DFT results

| compound | symmetry | functional | result |
|---|---|---|---|
| YPdPt2Ga2 | P-3m1 | r2SCAN meta-GGA | elastic stiffness constant C11 254 GPa; elastic stiffness constant C12 129 GPa; elastic stiffness constant C13 99.2 GPa; elastic stiffness constant C33 138 GPa; elastic stiffness constant C44 48.3 GPa; elastic stiffness constant C14 17.9 GPa |
| Sn2Cd2AsP3 | C2, no. 5 | r2SCAN+rVV10 | elastic stiffness constant C44 39.4 GPa; elastic stiffness constant C55 26.2 GPa; elastic stiffness constant C66 40.8 GPa; elastic stiffness constant C15 -11.4 GPa; elastic stiffness constant C25 0.4 GPa; elastic stiffness constant C35 9.9 GPa |